r2SCAN+rVV10 run on BeHg2Te3 in Imm2 finished: net moment = 0.00 μB per atom
r2SCAN+rVV10 run on Y2(CN2)NBr in Cmmm finished: net moment = 0.00 μB per atom
DFT (r2SCAN) run on Ra2Mg16In in R3m finished: net moment = 0.00 μB per atom
DFT (r2SCAN) run on CuMg4O5 in I4/mmm (remark: the magnetic order is undecided) finished: net moment = 0.10 μB per atom
DFT (r2SCAN) run on O8RbV3 in P21/m finished: net moment = 0.00 μB per atom
r2SCAN+rVV10 run on CaN2Zn2 in P-3m1 finished: net moment = 0.00 μB per atom
DFT (r2SCAN) run on Ac2Cu3 in Cmcm (remark: the magnetic order is undecided) finished: net moment = 0.05 μB per atom
r2SCAN+rVV10 run on AgBr4Sb in C2/c finished: net moment = 0.00 μB per atom
r2SCAN+rVV10 run on La3SbO7 in Cmcm finished: net moment = 0.00 μB per atom
DFT (LDA) run on Sc2MgN in P63/mmc finished: net moment = 0.00 μB per atom
DFT (r2SCAN) run on Ti4NH in I41md finished: net moment = 0.00 μB per atom
r2SCANh run on Ag8MgZn15Al8O32 in I-4 finished: net moment = 0.00 μB per atom
DFT-PBEsol run on Ca3Ga3N5 in P-1 finished: net moment = 0.00 μB per atom
DFT (r2SCAN) run on BiK3O4 in P-1 finished: net moment = 0.00 μB per atom
r2SCAN+rVV10 run on Gd2Li2Sb2Se9 in Pbam (remark: the magnetic order is undecided) finished: net moment = 0.00 μB per atom
r2SCAN+rVV10 run on α-AlF3 finished: net moment = 0.00 μB per atom